Computed values

When a neutral platinum vacancy (site 1 of 4) in tetragonal Hf2Pt9Bi (P4/mmm) (24-atom supercell) is calculated with r2SCAN, the average nearest-neighbor outward relaxation at the defect site is 0.001 Å and the largest displacement of a host atom is 0.047 Å.
We ran r2SCAN on monoclinic BiSbOS2 (Cm) and found that its mixing energy relative to Bi2OS2 and Sb2OS2 in the C2/m structure is -2.786 meV/atom.
We ran r2SCAN+SOC on arsenic at the nitrogen position in rhombohedral Ga3AlN3P (R3m) (8.33% As doping) and found that its calculated energy separation between the highest filled and lowest empty states is 0.116 eV.
We ran HSE06 on monoclinic Zr3TiCo4Ge4 (Cm) and found that its mean density of states in a window of roughly ±0.4 eV centred on EF is 0.470 states/eV per atom and its mixing energy relative to TiCoGe and ZrCoGe in the P63mc structure is -7.135 meV/atom.